Calculated properties

DFT-r2SCAN gives tetragonal BePt2Li in P4/mmm, no. 123 an electrical resistivity of a square nanowire 8 nm wide at room temperature (r2SCAN) of 13.3 μΩ cm.
DFT-r2SCAN gives hexagonal AlCoTh in P-62m, no. 189 an electrical resistivity of a square nanowire 8 nm wide at room temperature (r2SCAN) of 38.4 μΩ cm.
DFT-r2SCAN gives Ba2CuRhN2 in Pmmm an electrical resistivity of a square nanowire 8 nm wide at room temperature (r2SCAN) of 7.2 μΩ cm.
DFT-r2SCAN gives trigonal BiPbAuPt in P3m1, no. 156 an electrical resistivity of a square nanowire 8 nm wide at room temperature (r2SCAN) of 27.1 μΩ cm.
DFT-r2SCAN gives Y2BiPo in R-3m an electrical resistivity of a square nanowire 8 nm wide at room temperature (r2SCAN) of 55.3 μΩ cm.
DFT-r2SCAN gives Ac2Al2I in R-3m an electrical resistivity of a square nanowire 8 nm wide at room temperature (r2SCAN) of 42.5 μΩ cm.
DFT-r2SCAN gives hexagonal SnCoTh in P-62m, no. 189 an electrical resistivity of a square nanowire 8 nm wide at room temperature (r2SCAN) of 56.7 μΩ cm.
DFT-r2SCAN predicts that tetragonal Pd2Mg2Ca in I4/mmm, no. 139 has an electrical resistivity of a square nanowire 8 nm wide at room temperature (r2SCAN) of 12.9 μΩ cm.
DFT-r2SCAN gives hexagonal MoTiS2 in P-6m2, no. 187 an electrical resistivity of a square nanowire 8 nm wide at room temperature (r2SCAN) of 34.6 μΩ cm.
DFT-r2SCAN gives LiPdIn2 in Fm-3m an electrical resistivity of a square nanowire 8 nm wide at room temperature (r2SCAN) of 20.8 μΩ cm.
DFT-r2SCAN predicts that trigonal Lu3As2Te in P-3m1, no. 164 has an electrical resistivity of a square nanowire 8 nm wide at room temperature (r2SCAN) of 40.2 μΩ cm.
DFT-r2SCAN predicts that tetragonal BiAuBaLiP in P4/nmm, no. 129 has an electrical resistivity of a square nanowire 8 nm wide at room temperature (r2SCAN) of 53.2 μΩ cm.
DFT-r2SCAN gives cubic PdRhMg2 in Fm-3m, no. 225 an electrical resistivity of a square nanowire 8 nm wide at room temperature (r2SCAN) of 25.3 μΩ cm.
DFT-r2SCAN predicts that hexagonal Zn2Ni3Ca in P6/mmm, no. 191 has an electrical resistivity of a square nanowire 8 nm wide at room temperature (r2SCAN) of 9.5 μΩ cm.
DFT-r2SCAN predicts that L12 TiZn3 in Pm-3m has an electrical resistivity of a square nanowire 8 nm wide at room temperature (r2SCAN) of 28.5 μΩ cm.
DFT-r2SCAN gives AcSi3 in P63/mmc an electrical resistivity of a square nanowire 8 nm wide at room temperature (r2SCAN) of 14.5 μΩ cm.
DFT-r2SCAN gives cubic RuSc2Si in Fm-3m, no. 225 an electrical resistivity of a square nanowire 8 nm wide at room temperature (r2SCAN) of 44.6 μΩ cm.
DFT-r2SCAN gives hexagonal Al3Pd2Y in P6/mmm, no. 191 an electrical resistivity of a square nanowire 8 nm wide at room temperature (r2SCAN) of 21.2 μΩ cm.
DFT-r2SCAN gives hexagonal Ti4AlN3 in P-6m2, no. 187 an electrical resistivity of a square nanowire 8 nm wide at room temperature (r2SCAN) of 83.9 μΩ cm.
DFT-r2SCAN gives hexagonal Ga2Ac in P6/mmm, no. 191 an electrical resistivity of a square nanowire 8 nm wide at room temperature (r2SCAN) of 65.6 μΩ cm.
DFT-r2SCAN gives Ni4Be3Si3 in P3m1 an electrical resistivity of a square nanowire 8 nm wide at room temperature (r2SCAN) of 17.3 μΩ cm.
DFT-r2SCAN predicts that orthorhombic Al4NiY in Cmcm, no. 63 has an electrical resistivity of a square nanowire 8 nm wide at room temperature (r2SCAN) of 23.3 μΩ cm.
DFT-r2SCAN gives monoclinic Pd2RhScH2 in C2, no. 5 an electrical resistivity of a square nanowire 8 nm wide at room temperature (r2SCAN) of 32.1 μΩ cm.
DFT-r2SCAN gives tetragonal YLuS2 in P4/mmm, no. 123 an electrical resistivity of a square nanowire 8 nm wide at room temperature (r2SCAN) of 35.1 μΩ cm.